{"compound": "NaGe", "space_group": "I4₁/a", "method": "DFT (r2SCAN)", "mass density [g/cm³]": 3.65, "formation energy with respect to competing phases [meV per atom]": 73, "E_coh per atom [eV/atom]": 2.62, "total density of states (TDOS) at EF [per eV per atom]": 0.01, "measured": "NaGe (monoclinic, P21/c): density = 3.09 g/cm³"}
{"compound": "TlCrGeSeS3", "space_group": "P-1", "system": "(001) surface", "method": "DFT (r2SCAN)", "valence band maximum below the vacuum level [eV]": 5.12}
{"compound": "Zn9Al4Sb4Se9", "space_group": "I-4", "method": "DFT (r2SCAN)", "magnetic moment [Bohr magnetons per atom]": 0.00}
{"compound": "FeYB₂", "space_group": "Pnma", "method": "DFT (r2SCAN)", "V/N [A^3/atom]": 11.8}
{"compound": "CoCa₃LiO₆", "space_group": "R-3c", "method": "DFT (r2SCAN)", "rigidity modulus [GPa]": 62, "Young's modulus of elasticity [GPa]": 160}
{"compound": "Os₅Ta₂GeB₂", "space_group": "P4/mbm", "method": "DFT (PBEsol)", "theoretical VBM–CBM gap [eV]": 0.00}
{"compound": "FeB-type PtY", "space_group": "Pnma", "system": "(210) facet", "method": "DFT (r2SCAN)", "surface energy γ [J m⁻²]": 1.15}
{"compound": "Cd₁₁Si₄O₁₈F₂", "space_group": "P4mm", "method": "hybrid DFT (HSE06)", "V/N [A^3/atom]": 13.3}
{"compound": "Nb₆As₅S₄", "space_group": "P-62m", "method": "B3LYP", "magnetic moment [Bohr magnetons per atom]": 0.00}
{"compound": "HfBi₁₂O₂₀", "space_group": "R3", "method": "DFT (r2SCAN)", "enthalpy of formation [eV/atom]": -1.45}
{"compound": "ScCoSb", "space_group": "F-43m", "method": "DFT (r2SCAN)", "V/N [A^3/atom]": 18.9}
{"compound": "Rb₁₀K₉InN₆₀", "space_group": "P1", "method": "r2SCAN+rVV10", "magnetic moment [Bohr magnetons per atom]": 0.00}
{"compound": "LiMg2GaTe4", "space_group": "I-4", "method": "hybrid DFT (HSE06)", "theoretical minimum direct energy gap [eV]": 2.50, "theoretical Eg (with SOC) [eV]": 2.20}
{"compound": "SnInZnN₃", "space_group": "C222", "method": "hybrid DFT (HSE06)", "theoretical minimum direct energy gap [eV]": 0.91, "theoretical Eg (with SOC) [eV]": 0.91}
{"compound": "Co₅Na₂O₁₀", "space_group": "C2/m", "method": "r2SCAN+U+rVV10", "enthalpy of formation [eV/atom]": -1.21}
{"compound": "Ga(OH)2F", "space_group": "P212121", "method": "DFT (r2SCAN)", "splitting between the lowest and next conduction bands at the conduction band minimum [eV]": 2.65, "smallest separation ΔE_min to the next band for near-edge hole states [eV]": 0.00, "effective hole mass mh* along the direction of smallest mass [m_0]": 2.99, "hole effective mass in the heaviest direction [m_0]": 10.04, "abs(Ev↑ − Ev↓) [eV]": 0.00, "energy separation between the highest and second-highest valence bands at the VBM k-point [eV]": 0.06}
{"compound": "PtBaO₃", "space_group": "C2/m", "method": "DFT (r2SCAN)", "B0 [GPa]": 84}
{"compound": "CaBaSiO₄", "space_group": "P2₁2₁2₁", "system": "(010) facet", "method": "DFT (r2SCAN)", "remark": "perhaps lowered by a distortion", "surface energy γ [J m⁻²]": 0.95}
{"compound": "Bi₂O₆C₄", "space_group": "C2/m", "method": "an optimally tuned hybrid with spin-orbit coupling", "theoretical VBM–CBM gap [eV]": 3.85}
{"compound": "chalcopyrite GaAgSe₂", "method": "DFT (r2SCAN)", "mass density [g/cm³]": 5.60, "formation energy with respect to competing phases [meV per atom]": -39, "E_coh per atom [eV/atom]": 3.23, "measured": "density = 5.71 g/cm³ (single crystal), cohesive energy = 3.651 eV per atom (mass spectrometry)"}
{"compound": "Sc₃KS₄", "space_group": "R-3m", "method": "r2SCAN+rVV10", "magnetic moment [Bohr magnetons per atom]": 0.00}
{"compound": "Ga₃Li₃SiTe₄Se₄", "space_group": "P2", "method": "r2SCAN+rVV10", "rigidity modulus [GPa]": 16, "Young's modulus of elasticity [GPa]": 42}
{"compound": "chalcopyrite GaLiTe₂", "system": "(110) facet, against: water", "method": "HSE06, as a correction to r2SCAN+rVV10", "HSE06-calculated ionization energy (IE) [eV]": 5.89, "HSE06 electron affinity [eV]": 3.39}
{"compound": "AuPd₃S₄", "space_group": "P2/m", "method": "DFT (r2SCAN)", "B0 [GPa]": 103}
{"compound": "langasite-type HfGa₅La₃O₁₄", "method": "DFT (r2SCAN)", "rigidity modulus [GPa]": 49, "Young's modulus of elasticity [GPa]": 131}
{"compound": "Ru₈VSi₇", "space_group": "Pm-3m", "method": "DFT (r2SCAN)", "V/N [A^3/atom]": 12.5}
{"compound": "BiSb", "space_group": "R-3c", "method": "r2SCAN+rVV10", "sliding energy barrier [meV Å⁻²]": 1.89, "interlayer slip barrier (harder-to-shear interface if there are two) [meV Å⁻²]": 13.03}
{"compound": "InYAs₂", "space_group": "P3m1", "method": "DFT (r2SCAN)", "magnetic moment [Bohr magnetons per atom]": 0.00}
{"compound": "IrSr₃O₆", "space_group": "R-3", "method": "r2SCAN+rVV10", "B0 [GPa]": 103}
{"compound": "Ir₂CsAs₂", "space_group": "I4/mmm", "method": "DFT (r2SCAN)", "rigidity modulus [GPa]": 41, "Young's modulus of elasticity [GPa]": 100}
{"compound": "MgCa₂Te₃", "space_group": "P6₃/mmc", "method": "DD-RSH-CAM with spin-orbit coupling", "theoretical VBM–CBM gap [eV]": 2.64}
{"compound": "Ga₅Nb₂Ge", "space_group": "P-4m2", "method": "DFT (r2SCAN)", "mass density [g/cm³]": 7.96, "formation energy with respect to competing phases [meV per atom]": 95, "E_coh per atom [eV/atom]": 4.10, "total density of states (TDOS) at EF [per eV per atom]": 0.50}